Computed values

DFT-r2SCAN run on PuS (plutonium monosulfide) [R-3m, no. 166] finished: formation energy from the elements = -2.2 eV/atom [experiment: PuS (Fm-3m): formation enthalpy = -105 kcal/mol (298 K)]
DFT-PBE run on Ti-Rh compound Ti2Rh [I4/mcm, no. 140] finished: formation energy from the elements = -0.4 eV/atom
r2SCAN+rVV10 run on thallium niobium selenide Tl3NbSe4 [I-43m, no. 217] finished: formation energy from the elements = -0.7 eV/atom
DFT-r2SCAN run on lanthanum rhodium oxide La2RhO4 [Cmce, no. 64] finished: formation energy from the elements = -2.7 eV/atom
r2SCAN+rVV10 run on KGeI3 (potassium germanium iodide) [P21/m, no. 11] finished: formation energy from the elements = -0.8 eV/atom
DFT-PBE run on Fe2O5SF2 [Ima2, no. 46] finished: formation energy from the elements = -1.5 eV/atom
DFT-r2SCAN run on iridium nickel silicide Ir2NiSi [Pnma, no. 62] finished: formation energy from the elements = -0.4 eV/atom
DFT-r2SCAN run on magnesium iron titanium oxide Mg3Fe3Ti2O12 [P1, no. 1] finished: formation energy from the elements = -2.5 eV/atom